Calculated properties

Ti2CuAl4 (R3m), (11-20) surface, 7.0 Å film by r2SCAN → mean distance to the closest neighbouring atom 2.660 Å, distance between the top and bottom atomic planes of the slab 5.600 Å, separation of the closest pair of atoms 2.476 Å
ordered Mg0.25Zn0.5Hg0.25S0.25Te0.75 (Amm2, no. 38) by HSE06 → reciprocal of the direction-averaged inverse hole effective mass 0.244 m_0, ΔH_mix relative to MgZn3STe3 (Amm2) and MgHg3STe3 (Amm2) -11.86 meV per atom
Fe2IrZr3 (P4/mmm, no. 123) by PBEsol → net magnetic moment μ 0.15 μ_B/atom
Cu4GaPt (P-3m1, no. 164), (11-20)-oriented surface, film thickness 4.1 Å by r2SCAN → theoretical band gap E_g 0.00 eV
Co6Ti7 (R-3m, no. 166), (10-11)-oriented surface, film thickness 4.2 Å by PBEsol → density of states within about 0.2 eV of the Fermi energy 1.369 states/eV per atom, spin polarisation in the vicinity of the Fermi level -4.37 %, maximum local spin moment 0.793 Bohr magnetons
MoN (P31c, no. 159), Na_Mo (site 1 of 2), 1 out of 16 by PBEsol → substitution energy E_sub 1.56 eV
C8MoNbZr6 (C2/m, no. 12), neutral V_Zr (site 2 of 3), 48-atom supercell by PBEsol → density of states within about 0.4 eV of the Fermi energy 0.333 states/eV per atom
Ca4InZn3 (I4/mmm, no. 139) by PBEsol → elastic constant C33 56.24 GPa, elastic constant C44 35.23 GPa, isotropic Poisson ratio (VRH) 0.239, longitudinal acoustic velocity (polycrystalline average) 4.173 km s⁻¹, transverse elastic wave velocity in the polycrystal 2.445 km s⁻¹, Θ_D (elastic) 277.4 K
Al2Se2SrTe2 (Cccm, no. 66), neutral Se_Te, pure-element reservoirs, 28-atom supercell by PBEsol → defect formation energy -0.76 eV
Co11Cu3 (P-6m2, no. 187), Au_Cu (site 1 of 2), Au doping level: 11.1% by r2SCAN+rVV10 → density of states within about 0.4 eV of the Fermi energy 0.745 states/eV per atom, spin polarisation in the vicinity of the Fermi level -63.90 %, net μ_spin per cell 59.01 Bohr magnetons, maximum local spin moment 1.966 Bohr magnetons
NiGaO3, (001) film, about 9 Å thick ({0001} on the underlying hexagonal axes), with Al for the outermost Ga by SCAN+rVV10 → maximum local spin moment 1.574 Bohr magnetons
ordered MgIn0.5Al1.5O4 (C2/m, no. 12), neutral V_Mg, pure-element reservoirs, 28-atom supercell by AM05 (remark: doubtful: it includes the strain energy of another functional's geometry) → defect formation energy 8.46 eV